Calculated properties

CuZn2CdO4 (Pm)
functional: GGA-PBEsol
electronic density of states near the Fermi level (within about 0.2 eV): 0.423 states/eV per atom
spin polarization around the Fermi energy: -70.25 %
largest local spin magnetic moment μ_spin: 0.552 μ_B

CaTiB₄C₄ (P4/m), -2% isotropic strain within the (001) plane
functional: LDA
electronic density of states near the Fermi level (within about 0.2 eV): 0.136 states/eV per atom

lead silicide PbSi₅ (P3m1), under uniaxial strain of -1.2% in the [0001] direction
functional: GGA-PBEsol
electronic density of states near the Fermi level (within about 0.2 eV): 0.149 states/eV per atom
strain energy: 1.351 meV/atom
uniaxial stress σ (positive in tension): -1.622 GPa

ordered Sr₀.₅Ca₀.₅ (Pm3̄m)
functional: LDA
electronic density of states near the Fermi level (within about 0.2 eV): 1.408 states/eV per atom
Fermi-surface average of vF: 2.451 10⁵ m/s

KSnPBr₂ (P6̄m2)
functional: r²SCAN
remark: doubtful
electronic density of states near the Fermi level (within about 0.2 eV): 0.384 states/eV per atom

C15 CaPd₂
functional: vdW-DF-cx
electronic density of states near the Fermi level (within about 0.2 eV): 0.539 states/eV per atom

strontium titanium lanthanum oxide Sr₂TiLaO₆ (Fm3̄m)
functional: LDA
electronic density of states near the Fermi level (within about 0.2 eV): 0.697 states/eV per atom

sodium aluminum arsenide NaAl₂As₂ (R3̄m), lattice fixed to that of NaSn₂As₂
functional: r2SCAN+rVV10
electronic density of states near the Fermi level (within about 0.2 eV): 0.262 states/eV per atom

mercury zinc arsenide HgZn₄As₃ (P4/mmm)
functional: optB88-vdW
electronic density of states near the Fermi level (within about 0.2 eV): 0.303 states/eV per atom
G_Hill: 10.22 GPa
polycrystalline Young's modulus (Hill): 27.31 GPa
elastic modulus C11: 67.18 GPa
elastic modulus C12: 9.19 GPa
elastic modulus C13: 20.09 GPa

CuSbTe₂ (R3m)
functional: optB88-vdW
electronic density of states near the Fermi level (within about 0.2 eV): 0.374 states/eV per atom
Fermi-surface average of vF: 3.561 10⁵ m/s

Mn-Au compound MnAu₂ (I4/mmm), -1.5% isotropic strain within the (001) plane
functional: GGA-PBE
electronic density of states near the Fermi level (within about 0.2 eV): 0.288 states/eV per atom
Fermi-surface average of vF: 8.790 10⁵ m/s
spin polarization around the Fermi energy: 3.06 %
largest local spin magnetic moment μ_spin: 4.282 μ_B
experiment: unstrained MnAu2 (CaC2 type, I4/mmm): ordered moment = 3 μB (for Mn)

Au-In compound Au₃In₂ (C2/m), lattice fixed to that of Au₃Cd₂
functional: GGA-PBEsol
electronic density of states near the Fermi level (within about 0.2 eV): 0.385 states/eV per atom

molybdenum platinum sulfide MoPtS₄ (P6̄m2)
functional: r²SCAN
electronic density of states near the Fermi level (within about 0.2 eV): 0.488 states/eV per atom

δ2-MoN
functional: WC
electronic density of states near the Fermi level (within about 0.2 eV): 0.457 states/eV per atom
Fermi-surface average of vF: 7.060 10⁵ m/s

Ir-Rh-Al compound IrRh₂Al (P4/mmm), lattice fixed to that of IrCo₂Al
functional: SCAN
electronic density of states near the Fermi level (within about 0.2 eV): 0.763 states/eV per atom
Fermi-surface average of vF: 4.473 10⁵ m/s

Ti₄GaC₂Bi (P6̄m2), ε = +1.5% along [0001], all other strain components zero
functional: GGA-PBEsol
electronic density of states near the Fermi level (within about 0.2 eV): 0.486 states/eV per atom

iron silicide FeSi (F4̄3m)
functional: AM05
electronic density of states near the Fermi level (within about 0.2 eV): 1.535 states/eV per atom
Fermi-surface average of vF: 1.960 10⁵ m/s
spin polarization around the Fermi energy: -67.96 %
largest local spin magnetic moment μ_spin: 1.065 μ_B

VNbS4, sheet, +1% biaxial strain in its plane
functional: LDA
electronic density of states near the Fermi level (within about 0.2 eV): 0.902 states/eV per atom
largest local spin magnetic moment μ_spin: 0.000 μ_B
strain energy: 2.500 meV/atom
mean in-plane 2D stress (positive = tensile): 1.499 N/m

ordered In₂S₁.₅Te₁.₅ (Immm), P = 2 GPa
functional: PBE+D3(BJ)
electronic density of states near the Fermi level (within about 0.2 eV): 0.436 states/eV per atom

strontium niobium tin oxide Sr₂NbSnO₆ (P4/mmm), P = 6 GPa
functional: GGA-PBEsol
electronic density of states near the Fermi level (within about 0.2 eV): 0.393 states/eV per atom

Sb₂TiAlO₆ (I4/m), P = 12 GPa
functional: GGA-PBEsol
electronic density of states near the Fermi level (within about 0.2 eV): 0.289 states/eV per atom

Pd-Ag-Cu compound Pd₂AgCu (Fm3̄m)
functional: GGA-PBE
remark: doubtful
electronic density of states near the Fermi level (within about 0.2 eV): 0.524 states/eV per atom

HfTiN2 (P4/mmm)
functional: GGA-PBE
electronic density of states near the Fermi level (within about 0.2 eV): 0.424 states/eV per atom
Fermi-surface average of vF: 7.130 10⁵ m/s

Cu2In3 (C2/m), at 2.5 GPa
functional: LDA
electronic density of states near the Fermi level (within about 0.2 eV): 0.348 states/eV per atom